Within PBEsol, Al/Sb co-substituted rutile TiO₂ (2 Al and 2 Sb per 8 f.u., each replacing one Ti) (lowest arrangement found, stress-free, space group Cmmm, the ideal rutile cell's axes a ≤ b, single domain at 0 K and fixed strain) (remark: the same calculation in r2SCAN+rVV10 missed its lab check; undoped rutile TiO2 comes out much too soft) is found to have a ⟨εs⟩ of 48.1, a static εr (E ∥ a) of 24.8, a static permittivity in the b direction of 24.8 and a static permittivity parallel to the c axis of 94.7.
Within DD-PBE0 on HSE06 geometries, the Sn(Al) defect in α-Al₂O₃ (charge 0, spin 1/2, about C3 symmetry, nucleus: O with 4 Al at 1.82 to 2.00 Å, 4.21 Å from the atom with the most spin, mean of 3 alike) (remark: this charge is never the stable one; the sign means little, as η is near 1) is found to have a ¹⁷O NQCC of -2.17 MHz.